Calculated properties

| Compound | System | Theory | Remark | ΔEel for the reaction [eV] | Gibbs free energy of reaction at 200 °C and 1 bar partial pressure of each gas [eV] | Gibbs free energy of reaction at 300 °C and 1 bar partial pressure of each gas [eV] | Gibbs free energy of reaction at 400 °C and 1 bar partial pressure of each gas [eV] |
|---|---|---|---|---|---|---|---|
| reaction 1/2 [NiCl2]2(g) + chd(g) → Ni(s) + C6H6(g) + 2 HCl(g) | chd: 1,3-cyclohexadiene | optB88-vdW//rev-vdW-DF2 | this method missed its lab check, putting depositions too far uphill | -0.97 | -1.88 | -2.03 | -2.19 |
| net deposition reaction HfI4 (g) + 4 SiH4 (g) -> HfSi2 (s) + 2 SiI2 (g) + 8 H2 (g) | - | optB88-vdW//rev-vdW-DF2 | this method missed its lab check, putting depositions too far uphill | 3.17 | 0.12 | -0.45 | -1.05 |
| reaction Ti(CH3)2Cp2(g) + 31/3 SiH2Cl2(g) → TiSi2(s) + 25/3 SiCl2(g) + 6 C2H4(g) + 13/3 H2(g) + 4 HCl(g) | - | optB88-vdW//rev-vdW-DF2 | this method missed its lab check, putting depositions too far uphill | 15.83 | 7.47 | 5.80 | 4.15 |
| reaction Ru(EtCp)(dmpd)(g) + 25 H2O(g) → Ru(s) + 11 CO2(g) + 3 CO(g) + 35 H2(g) | dmpd: 2,4-dimethylpentadienyl | rev-vdW-DF2 | this method missed its lab check, putting depositions too far uphill | 15.94 | -2.83 | -5.42 | -8.09 |
| reaction Ir(C2H4)2Cp(g) + 9/8 NH3(g) → Ir(s) + 7/8 CpH(g) + 7/4 C2H4(g) + 9/8 HCN(g) + 3/2 H2(g) | - | optB88-vdW//rev-vdW-DF2 | this method missed its lab check, putting depositions too far uphill | 2.01 | -0.68 | -1.14 | -1.60 |
| reaction 11/4 Hf(N(CH3)2)4(g) + 1/2 Si2Cl6(g) → Hf2Si(s) + 3/4 HfCl4(g) + 11 CH3NCH2(g) + 11/2 H2(g) | - | r2SCAN+rVV10//rev-vdW-DF2 | this method missed its lab check, putting depositions too far uphill | 15.67 | 4.42 | 2.46 | 0.50 |
| reaction Pt(CH3)2(cod)(g) + 10 O2(g) → Pt(s) + 10 CO2(g) + 9 H2(g) | cod: 1,5-cyclooctadiene | r2SCAN+rVV10//rev-vdW-DF2 | this method missed its lab check, putting depositions too far uphill | -37.47 | -43.30 | -44.22 | -45.18 |
| reaction ScCp3(g) + 5/2 SiH2Cl2(g) → ScSi(s) + 3 CpH(g) + 3/2 SiHCl3(g) + 1/2 HCl(g) | - | RPBE//rev-vdW-DF2 | this method missed its lab check, putting depositions too far uphill | 1.16 | 0.14 | -0.08 | -0.30 |
| reaction of 5 Mo(C6H6)2, 3 SiHCl3 and 3 H2, all gaseous, to give solid Mo5Si3 plus 10 C6H6 and 9 HCl in the gas phase | - | rev-vdW-DF2 | this method missed its lab check, putting depositions too far uphill | -3.76 | -9.58 | -10.78 | -11.98 |
| reaction Co(tmeda)Cl2(g) + 4/7 N2O(g) → Co(s) + 6/7 tmeda(g) + 2/7 HCN(g) + 4/7 CO(g) + 4/7 N2(g) + 2 HCl(g) | tmeda: tetramethylethylenediamine | RPBE//rev-vdW-DF2 | this method missed its lab check, putting depositions too far uphill | 0.36 | -1.88 | -2.27 | -2.66 |
| reaction Zr(CH3)2Cp2(g) + 2/3 Si3H8(g) → ZrSi2(s) + CpH(g) + 7/2 C2H4(g) + 2/3 H2(g) | - | RPBE//rev-vdW-DF2 | this method missed its lab check, putting depositions too far uphill | 0.36 | -1.79 | -2.26 | -2.72 |
| reaction Cu(acac)2(g) + 2 AlH3(N(CH3)3)(g) → Cu(s) + 2 AlH2(acac)(g) + 2 N(CH3)3(g) + H2(g) | acac: acetylacetonate | optB88-vdW//rev-vdW-DF2 | this method missed its lab check, putting depositions too far uphill | -3.29 | -4.71 | -4.98 | -5.24 |
| the reaction 5 TiCpCl3(g) + 21 SiH3Cl(g) → Ti5Si3(s) + 5 CpH(g) + 18 SiH2Cl2(g) + 11 H2(g) | - | r2SCAN+rVV10//rev-vdW-DF2 | this method missed its lab check, putting depositions too far uphill | 5.42 | 1.02 | 0.14 | -0.73 |
| reaction Rh(CH2CHCHCH2)Cp(g) + 15/2 H2(g) → Rh(s) + CH2CHCHCH2(g) + 5 CH4(g) | - | RPBE//rev-vdW-DF2 | this method missed its lab check, putting depositions too far uphill | -6.71 | -4.58 | -4.38 | -4.14 |
| the reaction MoCp2Cl2(g) + H2O2(g) → Mo(s) + 5/3 CpH(g) + 5/3 CO(g) + 1/6 O2(g) + 2 HCl(g) | - | RPBE//rev-vdW-DF2 | this method missed its lab check, putting depositions too far uphill | 0.10 | -2.94 | -3.49 | -4.03 |
| the reaction 2 NiCp(NO)(g) + 3 AlI3(g) + 21/2 H2(g) → Ni2Al3(s) + 2 CpH(g) + 2 NH3(g) + 2 H2O(g) + 9 HI(g) | - | rev-vdW-DF2 | this method missed its lab check, putting depositions too far uphill | -1.36 | -0.72 | -0.76 | -0.78 |
| reaction Ni(CH2CHCH2)Cp(g) + 5/2 SiH2Cl2(g) → NiSi2(s) + CpH(g) + 1/2 SiCl2(g) + 3/2 C2H2(g) + H2(g) + 4 HCl(g) | - | RPBE//rev-vdW-DF2 | this method missed its lab check, putting depositions too far uphill | 5.24 | 2.03 | 1.43 | 0.83 |
| the reaction TaH3Cp2(g) + 2/3 Si3H8(g) → TaSi2(s) + 2 CpH(g) + 19/6 H2(g) | - | rev-vdW-DF2 | this method missed its lab check, putting depositions too far uphill | -0.78 | -2.85 | -3.26 | -3.68 |
| reaction W(CH3)6(g) + 3 chd(g) → W(s) + 3 C6H6(g) + 6 CH4(g) | chd: 1,3-cyclohexadiene | RPBE//rev-vdW-DF2 | this method missed its lab check, putting depositions too far uphill | -8.59 | -11.64 | -12.24 | -12.82 |
| reaction Ru(Me-amd)2(CO)2(g) + 6 AlH3(N(CH3)3)(g) → RuAl6(s) + 6 N(CH3)3(g) + 4 HCN(g) + 2 CO(g) + 8 H2(g) + 4 CH4(g) | Me-amd: N,N'-dimethylacetamidinate | r2SCAN+rVV10//rev-vdW-DF2 | this method missed its lab check, putting depositions too far uphill | 3.38 | -8.26 | -10.48 | -12.70 |
| reaction 5 Al(CH3CH(CH2)CH3)3(g) + NiCp2(g) → NiAl3(s) + 2 Al(CH3CH(CH2)CH3)2Cp(g) + 11 CH3C(CH2)CH3(g) + 11/2 H2(g) | - | RPBE//rev-vdW-DF2 | this method missed its lab check, putting depositions too far uphill | 2.35 | -7.95 | -9.77 | -11.60 |
| reaction Mo(C6H6)2(g) + 2 SiH3N(CH3)2(g) → MoSi2(s) + C6H6(g) + 2 CH3NCH2(g) + 3 C2H2(g) + 4 H2(g) | - | rev-vdW-DF2 | this method missed its lab check, putting depositions too far uphill | 6.84 | 1.36 | 0.38 | -0.62 |
| reaction 7 HfSi(s) + SiH3N(CH3)2(g) → 4 HfSi2(s) + 2 HfC(s) + HfN(s) + 9/2 H2(g) | - | optB88-vdW//rev-vdW-DF2 | not checked against measurements | -2.41 | -4.95 | -5.31 | -5.69 |